Calculated properties

Q: What does PBE+D3(BJ) give for Ga_Mo in TaMoS4 (P-6m2, hexagonal) (site fraction 1/4)?
A: The unit cell dimension a is 3.271 angstrom, the c-axis length is 11.94 angstrom, the average nearest-neighbor distance at the 6-coordinate dopant site is 2.474 angstrom and the lattice volume change on a per-atom basis is 2.206 %.

Task: estimate the DFT (PBEsol) result for O_N in TiN (site fraction 1/16).
Answer: energy of substitution -1.57 eV

Task: estimate the HSE06@PBE result for N_O (site 3 of 4) in HfSn3O8 (Pmmm, orthorhombic) (site fraction 1/16).
Answer: theoretical maximum bandgap in the neighbourhood of the Fermi energy 2.739 eV, theoretical E_LUMO − E_HOMO 2.739 eV, total magnetic moment per cell 1 Bohr magnetons and maximum site-projected spin moment 0.296 Bohr magnetons

Task: estimate the DFT (PBE) result for a neutral Hf vacancy (site 1 of 3) in TiHf3C3N (R3m) (32-atom cell).
Answer: average outward relaxation of the first-neighbor shell around the defect 0.073 angstrom and largest displacement of a host atom 0.081 angstrom

Task: estimate the revTPSS result for the (11-20) surface of wurtzite InSb (P63mc) (6.9 Å film).
Answer: theoretical VBM–CBM gap 0.76 eV
As measured, bulk InSb (cubic, F-43m) has a band gap of 0.18 eV (300 K).

Task: estimate the DFT (PBEsol) result for NaLi3PbO4 (P-1, triclinic).
Answer: mean clamped-ion dielectric constant 4.191 and zero-frequency electronic refractive index (directional average) 2.047

Task: estimate the DFT (r2SCAN) result for Te_Se⁰ in a sheet of SbInSeTe2 (cell size N_atoms = 35) (remark: doubtful).
Answer: E_vac − E_VBM 4.89 eV

Task: estimate the WC result for the (010) surface of InGaAlP3 (Cm) (6.0 Å film).
Answer: E_vac − E_VBM 5.35 eV

Q: What does DFT (PBE) give for Si_Sb in marcasite-type OsSb2 (site fraction 1/16)?
A: The unit cell dimension a is 5.991 angstrom, the b lattice parameter is 6.722 angstrom, the c-axis length is 3.232 angstrom, the average nearest-neighbor distance at the 6-coordinate dopant site is 2.798 angstrom and the lattice volume change on a per-atom basis is -1.516 %.

Q: What does DFT (PBEsol) give for GaAl6(100) surface (C2/m, monoclinic) (14.1 Å thick layer)?
A: The average DOS within approximately ±0.2 eV of the Fermi level is 0.423 states/eV per atom.

Task: estimate the DFT (PBE) result for the (010) surface of marcasite-type RuTe2 (Pnnm) (16.0 Å film).
Answer: E_vac − E_VBM 4.49 eV

Q: What does PBE+D3(BJ) give for InAlPAs(11-20) surface (P3m1, trigonal) (6.1 Å thick layer)?
A: The electron affinity (EA) is 4.36 eV.

Q: What does DFT (PBE) give for Zr4C3N (Pm-3m, cubic) (remark: doubtful)?
A: The average DOS within approximately ±0.4 eV of the Fermi level is 0.203 states/eV per atom.

Task: estimate the SevenNet-l3i5 (machine-learned potential) result for V4Fe4BiAs3 (P-43m, cubic).
Answer: ΔHf -0.21 eV atom⁻¹

Q: What does PBEsol+D3(BJ) give for Zn substituting for Al (site 3 of 4) in Al4TeSeS2 (P3m1) (1 in 16) (remark: doubtful: it includes the strain energy of another functional's geometry)?
A: The energy of substitution is 0.25 eV.

Q: What does PET-MAD-S 1.6 (machine-learned potential) give for ScGaN2(010) surface (Pmc21, orthorhombic) (17.8 Å thick layer)?
A: The surface energy per unit area is 1.86 J/m².

Task: estimate the mBJ result for Sr_K in K2CaC2O6 (R-3m, rhombohedral) (with 25% strontium).
Answer: total magnetic moment per cell 1 Bohr magnetons and maximum site-projected spin moment 0.210 Bohr magnetons

Task: estimate the r²SCAN+D4 result for a 2D form of AlCl3 (C2/m, monoclinic) (1 monolayer).
Answer: ΔHf -1.80 eV atom⁻¹

Task: estimate the DFT (PBE) result for V_N⁰ (site 2 of 3) in Zr6CN3 (R3, rhombohedral) (cell size N_atoms = 30).
Answer: average outward relaxation of the first-neighbor shell around the defect 0.068 angstrom and largest displacement of a host atom 0.079 angstrom

Q: What does SevenNet-l3i5 (machine-learned potential) give for CsTiI3 (Pm-3m, cubic)?
A: The Hill-averaged shear modulus GH is 10.47 GPa, the Young's modulus E in the Hill approximation is 26.60 GPa, the elastic stiffness coefficient c11 is 37.93 GPa, the elastic stiffness coefficient c12 is 9.96 GPa, the elastic stiffness coefficient c44 is 8.62 GPa and the ω_max(Γ) of the simulation cell is 139.5 1/cm.

Q: What does DFT-LDA give for the (100) surface of K2CdSiSe4 (I-4) (3.8 Å film) (remark: doubtful: it includes the strain energy of another functional's geometry)?
A: The surface energy per unit area is 0.39 J/m².

Task: estimate the DFT (PBE) result for YScAlN3 (C2/c, monoclinic).
Answer: V/N 11.8 A^3/atom

Q: What does DFT (PBE) give for the (001) surface of InCl (Cmcm) (13.4 Å film) (remark: doubtful: it includes the strain energy of another functional's geometry)?
A: The surface energy per unit area is 0.10 J/m².

Q: What does PBE+D3(BJ) give for a sheet of Bi2Sb2SeTe5 (Pm) (1 layer) (remark: doubtful)?
A: The electron affinity (EA) is 4.39 eV.